{"compound": "NiSi", "space_group": "Pnma, #62", "system": "Ga-O pair (Ga on Si's site and O off-centre on a vacant Ni site), MnP prototype, 96-site cell, pair distance d = 1.96 Å vs 2.36 Å between their ideal sites, no host neighbors in common, O 2-fold coordinated by Si", "method": "r2SCAN meta-GGA", "minimum O-Si distance [Å]": 1.75, "displacement of O from the ideal lattice site [Å]": 1.08}